Computed values

r2SCAN meta-GGA gives cleavage fracture on (111) planes in TiSi2 (Fddd, orthorhombic) (C54-type structure, setting with b < a < c, cleavage between layers 0.93 Å apart, Si termination on both faces) (remark: r2SCAN probably overstates the clean faces' magnetism) a rigid decohesion energy at an opening of 0.15 Å of 0.126 J/m2, a rigid decohesion energy at an opening of 0.3 Å of 0.430 J/m2, a rigid decohesion energy at an opening of 0.45 Å of 0.828 J/m2, a rigid decohesion energy at an opening of 0.6 Å of 1.260 J/m2, a rigid decohesion energy at an opening of 0.8 Å of 1.831 J/m2 and a rigid decohesion energy at an opening of 1.05 Å of 2.474 J/m2. r2SCAN meta-GGA predicts that (111) cleavage through a layer of substitutional Cu on Ir sites in Ir (Fm-3m, cubic) (3.91 Cu atoms/nm² (1 per 4 primitive surface cells), charge-neutral supercell, cleaved between atomic layers 2.22 Å apart) has an unrelaxed cleavage energy at full separation of 5.014 J/m2. r2SCAN meta-GGA predicts that cleavage on the (211) plane of LiF (Fm-3m) (cut between atomic planes 0.81 Å apart, with Li and F outermost on both sides) has a rigid decohesion energy at an opening of 0.15 Å of 0.081 J/m2, a rigid decohesion energy at an opening of 0.3 Å of 0.284 J/m2, a rigid decohesion energy at an opening of 0.45 Å of 0.558 J/m2, a rigid decohesion energy at an opening of 0.6 Å of 0.867 J/m2, a rigid decohesion energy at an opening of 0.68 Å of 1.038 J/m2 and a rigid decohesion energy at an opening of 0.8 Å of 1.296 J/m2. r2SCAN meta-GGA gives cleavage through a sheet of Os on Rh sites in the (111) plane of Rh (Fm-3m) (4.0 Os per nm² or 1 per 4 primitive cells of the plane, neutral cell, cut between atomic planes 2.19 Å apart) (remark: r2SCAN probably overstates the clean faces' magnetism) a rigid decohesion energy at an opening of 0.25 Å of 0.481 J/m2, a rigid decohesion energy at an opening of 0.45 Å of 1.189 J/m2, a rigid decohesion energy at an opening of 0.65 Å of 1.919 J/m2, a rigid decohesion energy at an opening of 0.9 Å of 2.719 J/m2, a rigid decohesion energy at an opening of 1.4 Å of 3.819 J/m2 and a rigid decohesion energy at an opening of 2.2 Å of 4.576 J/m2. r2SCAN meta-GGA predicts that cleavage on the (10-14) plane of AlN (P63mc) (wurtzite structure, cut between atomic planes 0.38 Å apart, with Al outermost on both sides) (remark: may depend on the slab's thickness) has an unrelaxed cleavage energy at full separation of 8.069 J/m2. r2SCAN meta-GGA gives (0001) cleavage through a layer of substitutional Y on Ru sites in Ru (P6_3/mmc, hexagonal) (3.95 Y atoms/nm² (1 per 4 primitive surface cells), charge-neutral supercell, cleaved between atomic layers 2.13 Å apart) a rigid decohesion energy at an opening of 2.2 Å of 4.549 J/m2 and an unrelaxed cleavage energy at full separation of 5.045 J/m2. r2SCAN meta-GGA predicts that (001) cleavage through a layer of substitutional C on Si sites in MoSi2 (I4/mmm, tetragonal) (C11b, C areal density 2.44 atoms/nm², i.e. 1 per 4 primitive cells of the cleavage plane, no net charge, cleavage between layers separated by 1.33 Å, symmetric Si termination) has a rigid decohesion energy at an opening of 2.2 Å of 3.991 J/m2 and an unrelaxed cleavage energy at full separation of 4.281 J/m2. r2SCAN meta-GGA gives cleavage fracture on (100) planes in HfSi2 (Cmcm, orthorhombic) (C49-type (c < a < b setting), cleavage splitting one atomic layer between both surfaces, terminations of 1 Hf + 1 Si and 1 Hf + 3 Si per surface cell) (remark: r2SCAN probably overstates the clean faces' magnetism; this cut was chosen for its relaxed work, and a flat one may break fewer bonds) a rigid decohesion energy at an opening of 0.15 Å of 0.119 J/m2, a rigid decohesion energy at an opening of 0.3 Å of 0.394 J/m2, a rigid decohesion energy at an opening of 0.45 Å of 0.759 J/m2, a rigid decohesion energy at an opening of 0.6 Å of 1.159 J/m2, a rigid decohesion energy at an opening of 0.8 Å of 1.683 J/m2 and a rigid decohesion energy at an opening of 1.05 Å of 2.271 J/m2. r2SCAN meta-GGA predicts that (100) cleavage through a layer of substitutional V on Mo sites in Mo (Im-3m, cubic) (2.52 V atoms/nm² (1 per 4 primitive surface cells), charge-neutral supercell, cleaved between atomic layers 1.58 Å apart) (remark: r2SCAN probably overstates the clean faces' magnetism) has a rigid decohesion energy at an opening of 0.25 Å of 0.449 J/m2, a rigid decohesion energy at an opening of 0.45 Å of 1.210 J/m2, a rigid decohesion energy at an opening of 0.59 Å of 1.810 J/m2, a rigid decohesion energy at an opening of 0.65 Å of 2.068 J/m2, a rigid decohesion energy at an opening of 0.9 Å of 3.109 J/m2 and a rigid decohesion energy at an opening of 1.4 Å of 4.766 J/m2. r2SCAN meta-GGA predicts that cleavage fracture on (010) planes in Mo2C (Pbcn, orthorhombic) (ζ-Fe2N type, a < c < b, cleaved between planes 1.54 Å apart, mixed Mo/C termination on both faces) (remark: r2SCAN probably overstates the clean faces' magnetism) has a rigid decohesion energy at an opening of 0.15 Å of 0.202 J/m2, a rigid decohesion energy at an opening of 0.3 Å of 0.693 J/m2, a rigid decohesion energy at an opening of 0.45 Å of 1.336 J/m2, a rigid decohesion energy at an opening of 0.6 Å of 2.042 J/m2, a rigid decohesion energy at an opening of 0.8 Å of 2.979 J/m2 and a rigid decohesion energy at an opening of 1.05 Å of 4.041 J/m2. r2SCAN meta-GGA gives cleavage fracture on (0001) planes in SiC (P6_3mc, hexagonal) (polytype: 6H, atomic plane spacing at cut: 1.89 Å, terminations: Si on one face, C on the other) a rigid decohesion energy at an opening of 1.05 Å of 4.971 J/m2, a rigid decohesion energy at an opening of 1.4 Å of 6.240 J/m2, a rigid decohesion energy at an opening of 1.9 Å of 6.991 J/m2, a rigid decohesion energy at an opening of 2.6 Å of 7.334 J/m2 and a rigid decohesion energy at an opening of 3.6 Å of 7.456 J/m2. r2SCAN+rVV10 predicts that cleavage fracture on (001) planes in SnO (P4/nmm, tetragonal) (PbO-type (litharge) structure, cleavage plane between layers 2.48 Å apart, Sn outermost on each side) has a rigid decohesion energy at an opening of 1.4 Å of 0.242 J/m2, a rigid decohesion energy at an opening of 1.9 Å of 0.318 J/m2, a rigid decohesion energy at an opening of 2.6 Å of 0.395 J/m2, a rigid decohesion energy at an opening of 3.6 Å of 0.456 J/m2 and an unrelaxed cleavage energy at full separation of 0.521 J/m2. r2SCAN meta-GGA predicts that cleavage fracture on (100) planes in NiGa (Pm-3m, cubic) (interlayer spacing 1.44 Å at the cut, Ga termination on one face and Ni on the other) (remark: r2SCAN probably overstates the clean faces' magnetism) has a rigid decohesion energy at an opening of 1.05 Å of 2.036 J/m2, a rigid decohesion energy at an opening of 1.4 Å of 2.721 J/m2, a rigid decohesion energy at an opening of 1.9 Å of 3.450 J/m2, a rigid decohesion energy at an opening of 2.6 Å of 3.980 J/m2, a rigid decohesion energy at an opening of 3.6 Å of 4.239 J/m2 and an unrelaxed cleavage energy at full separation of 4.336 J/m2. r2SCAN meta-GGA predicts that cleavage through a sheet of Ru on Ti sites in the (100) plane of TiN (Fm-3m) (2.79 Ru per nm² or 1 per 4 primitive cells of the plane, neutral cell, cut between atomic planes 2.12 Å apart, with Ti and N outermost on both sides) has a rigid decohesion energy at an opening of 0.25 Å of 0.458 J/m2, a rigid decohesion energy at an opening of 0.37 Å of 0.819 J/m2, a rigid decohesion energy at an opening of 0.45 Å of 1.064 J/m2, a rigid decohesion energy at an opening of 0.65 Å of 1.619 J/m2, a rigid decohesion energy at an opening of 0.9 Å of 2.124 J/m2 and a rigid decohesion energy at an opening of 1.4 Å of 2.692 J/m2. r2SCAN meta-GGA predicts that cleavage on the (0001) plane of InGaZnO4 (R3m) (cation-ordered R3m structure, cut between atomic planes 1.96 Å apart, with O outermost on one side and Ga and O on the other) (remark: may depend on the slab's thickness) has an unrelaxed cleavage energy at full separation of 4.363 J/m2. r2SCAN meta-GGA gives cleavage fracture on (101) planes in ZrO2 (P4_2/nmc, tetragonal) (tetragonal structure, split between layers separated by 1.17 Å, exposing O on each face) a rigid decohesion energy at an opening of 0.15 Å of 0.153 J/m2, a rigid decohesion energy at an opening of 0.3 Å of 0.477 J/m2, a rigid decohesion energy at an opening of 0.39 Å of 0.697 J/m2, a rigid decohesion energy at an opening of 0.45 Å of 0.844 J/m2, a rigid decohesion energy at an opening of 0.6 Å of 1.194 J/m2 and a rigid decohesion energy at an opening of 0.8 Å of 1.592 J/m2.